Calculated properties

rhombohedral Ga2Al3PBi4 in R3m; PET-OMat-S (machine-learned potential); formation energy: 0.01 eV/atom
hexagonal ScRh3B2 in P6/mmm; r2SCAN+SOC; formation energy: -0.71 eV/atom
tetragonal La2Mn2O3Se2 in I4/mmm; DFT-HSE06; formation energy: -2.49 eV/atom
tetragonal MgInZr8Ag2 in I4/mmm; r2SCAN+SOC (remark: doubtful: it includes the strain energy of another functional's geometry); formation energy: -0.14 eV/atom